Calculated properties

r2SCAN run on SnNiYb [#62] finished: V_zz(Ni) = 2.57 ×10²¹ V/m², η of the EFG at Ni = 0.44, magnitude of C_Q(Ni) = 10.0 MHz, highest nuclear quadrupole resonance frequency of nickel = 5.19 MHz, V_zz(Sn) = 10.0 ×10²¹ V/m², η of the EFG at Sn = 0.04
r2SCAN run on Sn3Pd2RhY3 [#189] finished: Y 4d electron count per atom (filled states) = 2.0, occupied Y 4d band center relative to the Fermi level = -2.44 eV, Rh 4d electron count per atom (filled states) = 8.4, occupied Rh 4d band center relative to the Fermi level = -2.56 eV, Pd 4d electron count per atom (filled states) = 9.3, occupied Pd 4d band center relative to the Fermi level = -3.48 eV
r²SCAN+U run on Li2VOF4 [Cc] finished: electron DOS effective mass = 9.8 m0, N_c at room temperature = 7.7e+20 per cm³, energy difference from the first conduction band to the next with the same spin = 0.00 eV, exchange splitting between the conduction band minima of the two spin channels = 0.80 eV, hole DOS mass m_dh = 26 m0, effective DOS N_v (T = 300 K) = 3.3e+21 per cm³
r2SCAN run on Ag6ZnAl [P-6m2] finished: interband ε_2 at 3 eV = 5.7, interband ε_2 at 5 eV = 4.2